Simulation summary

4H-carborundum, Mg atom occupying a Si lattice site complexed with a B atom occupying a Si lattice site, 4H polytype, charge 0, C1 symmetry by r2SCAN (remark: the ground state's spin is unsure) -> defect bond length d_B-C (shortest) 1.672 Å, net μ_spin 3 μ_B